Calculated properties

GGA-PBEsol gives Zr6CSb in R-3 a computed band gap of 0.00 eV. MACE-MPA-0 (machine-learned potential) gives Ni3CuIr4 in Amm2 a volume per atom of 13.0 Å^3/atom. r2SCAN+D3(BJ) gives Si2H2Cl4 in P21/c (at 2 GPa) a volume per atom of 19.7 Å^3/atom. GGA-PBEsol predicts that Pb5S6 in C2/m (on the lattice of Sn5S6) has an avg. NN distance r_NN of 2.784 Å and a mean bond length between the Pb site and its 6 nearest neighbours of 2.807 Å. r2SCAN+rVV10 predicts that Sn4PtS10 in P-3m1 has a hole effective mass (harmonic mean over directions) of 2.009 m_e. rigid-ion Morse (force field) gives delafossite ScCuO2 in R-3m (+4.5% biaxial strain in the (0001) plane) an energy relative to the unstrained structure of 38.67 meV per atom and an average in-plane stress (σ_xx + σ_yy)/2 (tensile > 0) of 9.918 GPa. rVV10 predicts that CBrN in Imm2 has a volume per atom of 23.2 Å^3/atom. GGA-PBEsol predicts that IrCuAl6 in P-6m2 has a volume per atom of 15.2 Å^3/atom.